First-principles data

With PBEsol+U, we obtain for CdZn$_{4}$S$_{3}$Te$_{2}$ (R3m, rhombohedral) (+1.5% biaxial strain in the (11-20) plane) a calculated energy gap of 0.22 eV.